{"compound": "CdZn2O3", "space_group": "P21, No. 4", "method": "DFT (LDA)", "theoretical widest gap near the Fermi level [eV]": 0.411, "theoretical gap between filled and empty levels [eV]": 0.411}
{"compound": "A15 Nb3Te", "system": "substitutional In impurity at the Nb site, 1 in 24", "method": "hybrid DFT (HSE06)", "density of states within about 0.4 eV of the Fermi level [states/eV per atom]": 0.460}